| Crystal | System | Theory | Remark | Quadrupole coupling C_Q of ⁶⁷Zn [MHz] | Field-gradient asymmetry η |
|---|---|---|---|---|---|
| glassy InGaZnO4 | Zn atom (bonded to 5 O; 3.40 Å from the defect) at interstitial H (charge -1; as H on metal; nearest metals Ga at 1.6 Å, Zn at 1.8 Å, Ga at 2.9 Å, In at 3.0 Å and Ga at 3.2 Å) | r2SCAN meta-GGA | such values missed their lab check; a learned potential made the glass; usually not the lowest form at this charge; the sign means little, as η is near 1 | 15.4 | 1 |